Calculated properties

compound  space group  system  functional  remark  result
SrSnO₃  Imma  uniaxial strain ε = +2.4% along [010]  mTASK  doubtful  hole mass (harmonic mean over directions) 1.643 m_e
In₂Cu₂Sn₃  I4/mmm  lattice fixed to that of In₂Au₂Sn₃  MS1  -  density of states within about 0.2 eV of the Fermi level 0.420 states/eV per atom
Cs₂PdS₂  Cmc2₁  -1.2% biaxial strain parallel to (100)  r²SCAN  -  energy relative to the unstrained cell 2.119 meV/atom; mean in-plane stress, positive in tension -0.865 GPa
Co₄CuAl₅  P4/mmm  -  PBEsol  -  elastic constant C33 255.3 GPa; elastic constant C44 139.8 GPa; Poisson's ratio (Hill average) 0.244; longitudinal speed of sound in a polycrystal 7.204 km/s; transverse speed of sound in a polycrystal 4.190 km/s; elastic Debye temperature 612.1 K
Mg₃Pb₃Se₅Te  P3m1  lattice fixed to that of Mg₃Cd₃Se₅Te  HSE06  -  calculated smallest direct gap 1.649 eV; hole mass (harmonic mean over directions) 0.752 m_e
Sc₃Rh₂Ag₃  P6̄2m  lattice fixed to that of Sc₃Co₂Ag₃  SevenNet-l3i5 (machine-learned potential)  -  elastic constant C44 25.51 GPa; Poisson's ratio (Hill average) 0.393; longitudinal speed of sound in a polycrystal 4.694 km/s; transverse speed of sound in a polycrystal 1.968 km/s; elastic Debye temperature 254.8 K
Mg₆SeS₂Te₃  P31m  -0.5% biaxial strain parallel to (0001)  PBEsol  -  volume 28 Å³/atom
SrB₂O₃F₂  P31m  -  r²SCAN+rVV10  -  formation energy -3.3 eV/atom